We ran HSE12 on silver chloride (P42/mnm, no. 136) and found that its theoretical band gap is 3.06 eV. When AgCl (rock-salt, Fm-3m) is measured, the band gap is 3.2 eV (300 K, indirect).